Compound & Space group & Case & Functional & Result \\
\hline
KNaRb$_2$S$_6$ & Cm, monoclinic & - & DFT-PBEsol & average electron effective mass 0.60 m0 \\
GeMoSi$_3$W & P4mm, tetragonal & - & DFT-PBE & electronic density of states near the Fermi level (within about 0.4 eV) 0.159 states/eV per atom \\
zinc chromite & I4$_1$/amd, tetragonal & F-on-O substitution, 1 in every 16 substituted & r2SCAN+rVV10 & total magnetization of the cell 0.970 μB; max. atomic spin moment m$_s$ 2.680 μB \\
CsRbCl2 & P-3m1 & (10-10) surface, 16.0 Å film & DFT-PBEsol & surface energy 0.16 J m-2 \\